Calculated properties

When the intermetallic Nb3Pd2Pt6Au(001) surface in C2/m, no. 12 (slab: large) is calculated with BEEF-vdW, on RPBE's structures, the adsorption energy of H by BEEF-vdW is -0.04 eV, the adsorption energy of OH by BEEF-vdW is 0.85 eV and the adsorption energy of H less that of OH by BEEF-vdW is -0.88 eV.
We ran BEEF-vdW, on RPBE's structures on the Ti3C2N(001) surface in Immm, no. 71 (slab: large) and found that its adsorption energy of H by BEEF-vdW is -0.08 eV.
We ran BEEF-vdW, on RPBE's structures on the (112) surface of Zr2Ge in I4/mcm and found that its adsorption energy of H by BEEF-vdW is -0.97 eV.
When the (10-10) surface of Rh6Sn5B2 in P-62m (slab: large) is calculated with BEEF-vdW, on RPBE's structures, the adsorption energy of H by BEEF-vdW is -0.18 eV, the adsorption energy of CH3 by BEEF-vdW is 0.77 eV and the adsorption energy of H less that of CH3 by BEEF-vdW is -0.96 eV.
We ran BEEF-vdW, on RPBE's structures on the (100) face of copper nickel germanide (Cu2NiGe) in Pmmn, no. 59 (slab: large) and found that its adsorption energy of H by BEEF-vdW is -0.29 eV, its adsorption energy of S by BEEF-vdW is -1.15 eV and its adsorption energy of H less that of S by BEEF-vdW is 0.87 eV.
We ran BEEF-vdW, on RPBE's structures on the (010) face of niobium silicide (Nb6Si5) in Ccce, no. 68 (slab: large) and found that its adsorption energy of H by BEEF-vdW is -0.27 eV.
We ran BEEF-vdW, on RPBE's structures on the (112) surface of Cu3SbTe4 in I-42m (slab: large) and found that its adsorption energy of H by BEEF-vdW is -0.11 eV, its adsorption energy of CO by BEEF-vdW is -0.58 eV and its adsorption energy of H less that of CO by BEEF-vdW is 0.47 eV.
When the Zr28Ti8In8Pb5SnC20Bi6Te(001) surface in Cm, no. 8 is calculated with BEEF-vdW, on RPBE's structures, the adsorption energy of H by BEEF-vdW is 0.31 eV, the adsorption energy of OH by BEEF-vdW is -0.27 eV and the adsorption energy of H less that of OH by BEEF-vdW is 0.58 eV.
We ran BEEF-vdW, on RPBE's structures on the (100) surface of Ni3IrAs3Se5 in P1 (slab: large) and found that its adsorption energy of H by BEEF-vdW is 0.06 eV.
We ran BEEF-vdW, on RPBE's structures on the intermetallic Ca2PdAu(110) surface in Fm-3m, no. 225 (remark: relaxed again to a volume 8% larger than its try's) and found that its adsorption energy of H by BEEF-vdW is -0.20 eV, its adsorption energy of CO by BEEF-vdW is -0.70 eV and its adsorption energy of H less that of CO by BEEF-vdW is 0.50 eV.
We ran BEEF-vdW, on RPBE's structures on the Ti2BN(010) surface in Cmcm, no. 63 (slab: large) and found that its adsorption energy of H by BEEF-vdW is -0.57 eV.
We ran BEEF-vdW, on RPBE's structures on the (001) surface of Pd16B3 in C2/c and found that its adsorption energy of H by BEEF-vdW is -0.32 eV, its adsorption energy of S by BEEF-vdW is -1.87 eV and its adsorption energy of H less that of S by BEEF-vdW is 1.55 eV.
We ran BEEF-vdW, on RPBE's structures on the (001) surface of IrPd21Ge8Te6 in Cm and found that its adsorption energy of H by BEEF-vdW is 0.45 eV and its adsorption energy of H less that of S by BEEF-vdW is 0.33 eV.
When the (110) face of niobium gallium germanide (NbGaGe) in Fdd2, no. 43 (slab: large) is calculated with BEEF-vdW, on RPBE's structures, the adsorption energy of H by BEEF-vdW is -0.35 eV, the adsorption energy of N by BEEF-vdW is -0.98 eV and the adsorption energy of H less that of N by BEEF-vdW is 0.64 eV.
When the (210) face of vanadium nickel silicide (VNiSi) in Pnma, no. 62 (slab: large) is calculated with BEEF-vdW, on RPBE's structures, the adsorption energy of H by BEEF-vdW is -0.62 eV, the adsorption energy of N by BEEF-vdW is -1.11 eV and the adsorption energy of H less that of N by BEEF-vdW is 0.49 eV.
We ran BEEF-vdW, on RPBE's structures on the (001) surface of Hf2S3 in Fddd (slab: large) and found that its adsorption energy of H by BEEF-vdW is -0.09 eV.
When the (001) face of niobium oxide (Nb10O23) in C2/m, no. 12 is calculated with BEEF-vdW, on RPBE's structures, the adsorption energy of H by BEEF-vdW is 0.34 eV.
We ran BEEF-vdW, on RPBE's structures on the (10-1) face of tantalum molybdenum sulfide (TaMoS3) in P21/m, no. 11 (slab: large) and found that its adsorption energy of H by BEEF-vdW is 0.05 eV, its adsorption energy of N by BEEF-vdW is 0.29 eV and its adsorption energy of H less that of N by BEEF-vdW is -0.24 eV.
We ran BEEF-vdW, on RPBE's structures on the intermetallic ScZrPt6(0001) surface in P63/mmc, no. 194 and found that its adsorption energy of H by BEEF-vdW is -0.51 eV, its adsorption energy of CO by BEEF-vdW is -1.67 eV and its adsorption energy of H less that of CO by BEEF-vdW is 1.15 eV.
We ran BEEF-vdW, on RPBE's structures on the (10-10) face of platinum tin antimonide (Pt4Sn3Sb) in P63/mmc, no. 194 (slab: large) and found that its adsorption energy of H by BEEF-vdW is -0.10 eV, its adsorption energy of CO by BEEF-vdW is -0.73 eV and its adsorption energy of H less that of CO by BEEF-vdW is 0.63 eV.
When the (010) face of niobium oxide (Nb14O17) in Cmmm, no. 65 (slab: large) is calculated with BEEF-vdW, on RPBE's structures, the adsorption energy of H by BEEF-vdW is 0.21 eV.
We ran BEEF-vdW, on RPBE's structures on the intermetallic Co3Ga7(111) surface in Im-3m, no. 229 and found that its adsorption energy of H by BEEF-vdW is -0.19 eV, its adsorption energy of S by BEEF-vdW is -1.45 eV and its adsorption energy of H less that of S by BEEF-vdW is 1.25 eV.
We ran BEEF-vdW, on RPBE's structures on the (0001) face of hafnium sulfide (Hf5S8) in R-3m, no. 166 (slab: large) and found that its adsorption energy of H by BEEF-vdW is -1.01 eV.
When the (211) surface of CaRh4As2 in P42/mnm is calculated with BEEF-vdW, on RPBE's structures, the adsorption energy of H by BEEF-vdW is -0.68 eV, the adsorption energy of S by BEEF-vdW is -1.97 eV and the adsorption energy of H less that of S by BEEF-vdW is 1.28 eV.
When the HfTi2CN2(51-1) surface in C2/m, no. 12 is calculated with BEEF-vdW, on RPBE's structures, the adsorption energy of H by BEEF-vdW is 0.06 eV.
We ran BEEF-vdW, on RPBE's structures on the (001) face of calcium cobalt phosphide (CaCo2P2) in I4/mmm, no. 139 and found that its adsorption energy of H by BEEF-vdW is -0.05 eV, its adsorption energy of N by BEEF-vdW is -0.93 eV and its adsorption energy of H less that of N by BEEF-vdW is 0.89 eV.
We ran BEEF-vdW, on RPBE's structures on the (11-20) surface of Cu3ZnAl2 in P-3m1 (slab: large) and found that its adsorption energy of H by BEEF-vdW is 0.30 eV, its adsorption energy of CO by BEEF-vdW is -0.23 eV and its adsorption energy of H less that of CO by BEEF-vdW is 0.54 eV.
We ran BEEF-vdW, on RPBE's structures on the (100) surface of Ti7WC8 in Fm-3m (slab: large) and found that its adsorption energy of H by BEEF-vdW is -0.24 eV.
When the (210) face of titanium copper germanide (TiCuGe) in Pnma, no. 62 (slab: large) is calculated with BEEF-vdW, on RPBE's structures, the adsorption energy of H by BEEF-vdW is -0.36 eV.
When the (101) face of nickel iridium germanide (NiIrGe2) in Pmn21, no. 31 (slab: large) is calculated with BEEF-vdW, on RPBE's structures, the adsorption energy of H by BEEF-vdW is -0.18 eV, the adsorption energy of S by BEEF-vdW is -1.14 eV and the adsorption energy of H less that of S by BEEF-vdW is 0.96 eV.
We ran BEEF-vdW, on RPBE's structures on the (0001) face of platinum telluride (Pt3Te2) in R-3m, no. 166 (slab: large) and found that its adsorption energy of H by BEEF-vdW is 0.18 eV, its adsorption energy of OOH by BEEF-vdW is 3.85 eV and its adsorption energy of H less that of OOH by BEEF-vdW is -3.67 eV.
We ran BEEF-vdW, on RPBE's structures on the Cs3Ir6Ge5Si(001) surface in Imm2, no. 44 (slab: large) and found that its adsorption energy of H by BEEF-vdW is -0.77 eV, its adsorption energy of CO by BEEF-vdW is -0.92 eV and its adsorption energy of H less that of CO by BEEF-vdW is 0.15 eV.